Cu on ZnS(110)
functional: r²SCAN with HSE06 band edges
remark: this method failed a lab check: a barrier's change between two contacts on one III–V crystal; this method failed a lab check: a barrier's change between two nitrides or other such compounds on Si or Ge
Schottky barrier Φ$_{n}$: 1.53 eV
Schottky barrier Φ$_{p}$: 1.83 eV
experiment: Cu on ZnS: Schottky barrier for electrons = 1.75 eV (300 K, vacuum cleaved, photoresponse)

HfGe$_{2}$(010) [Cmcm]/PbTiO$_{3}$(110) [Pm$\bar{3}$m] Schottky contact
functional: r²SCAN+rVV10 with HSE06 band edges
remark: this method failed a lab check: a barrier's change between two metals on one substrate
Schottky barrier Φ$_{n}$: 0.29 eV
Schottky barrier Φ$_{p}$: 2.42 eV

In(101) on top of Si$_{3}$N$_{4}$(10$\bar{1}$0) (β-silicon nitride structure)
functional: r²SCAN+rVV10
interfacial distance: 2.23 Å

film of TaB$_{2}$(10$\bar{1}$1) [P6/mmm] on TbVO$_{4}$(110) [I4$_{1}$/amd]
functional: r²SCAN+rVV10
minimum atom–atom distance between film and substrate: 2.05 Å
interface dipole: -0.23 eV

W(110) on top of KBr(001) (rock salt type)
functional: r²SCAN+rVV10
interfacial distance: 2.67 Å

F-43m ZnTe(100) on Pm-3m PbTiO3(100)
functional: r²SCAN+rVV10
interfacial work of separation: 0.57 J/m²
minimum atom–atom distance between film and substrate: 1.99 Å
interface dipole: 0.88 eV

film of Ni$_{2}$Si(001) [Pnma] on Al$_{4}$CO$_{4}$(110) [Cmc2$_{1}$]
functional: r²SCAN+rVV10
minimum atom–atom distance between film and substrate: 1.75 Å
interface dipole: 0.30 eV

film of ScAl$_{3}$(110) [Pm$\bar{3}$m] on ZnAl$_{2}$Te$_{4}$(100) [I$\bar{4}$]
functional: r²SCAN+rVV10
remark: this method failed a lab check: work of separation
interfacial work of separation: 0.92 J/m²

Pm-3m ZrIr3(100) on Cmcm ZrSi(010)
functional: r²SCAN+rVV10
interfacial work of separation: 6.61 J/m²
minimum atom–atom distance between film and substrate: 2.43 Å
work function difference (ZrIr$_{3}$ minus ZrSi): 0.58 eV

Bi in place of Si at the interface of NiSi(212) on Si(001), 1.69×10¹⁴ per cm²
functional: HSE06
remark: the contact is strongly strained; a lone dopant may differ; an idealized interface; the same calculation in r2SCAN failed its lab check
E(Si site, interior of Si) − E(main interface site): 1.12 eV
energy for Si-site substitution in the third atomic layer of Si with respect to the main interfacial site: 0.32 eV
energy at the substitutional site in the second Si atomic layer relative to the main interface site: 0.15 eV
relative energy when substituting for Si in the first Si atomic layer (main interface site = 0): 0.00 eV
dopant energy on the Si sublattice deep inside NiSi, relative to the primary interface site: 1.65 eV

Pnnm FeP2(001) on C2/c SnNb2O6(100)
functional: r²SCAN+rVV10 with HSE06 band edges
valence band lineup (FeP$_{2}$ measured from SnNb$_{2}$O$_{6}$): 0.99 eV
conduction band lineup (FeP$_{2}$ measured from SnNb$_{2}$O$_{6}$): 0.13 eV

Lu$_{3}$Si$_{5}$ on AlN(0001)
functional: r2SCAN
interface energy E$_{int}$: 1.36 J/m²